At the HSE06 level, Li3Sr2SbO6 [Fddd] shows a theoretical band gap of 4.70 eV. At the r²SCAN level, GaW3Si5(001) [C2] shows a surface energy γ of 2.13 J/m². According to r²SCAN, Ir3Mo [P6_3/mmc] has a magnetic moment per atom of 0.00 μB/atom. According to PBEsol, W9Ta2As [P4/nmm] has a compression modulus of 256 GPa. According to r²SCAN, Zr2Au2N [R-3m] has a modulus of rigidity (G) of 64 GPa and a tensile modulus of 168 GPa. At the HSE06 level, PaLiO3 [R-3] shows a theoretical direct gap E_g^dir of 5.14 eV. According to r²SCAN, Ti13Sc3C8 [P-3m1] has a ΔE_f of -0.70 eV per atom. According to r²SCAN, Cd2P5(111) [F-43m] (remark: may be polar) has a surface energy γ of 0.69 J/m².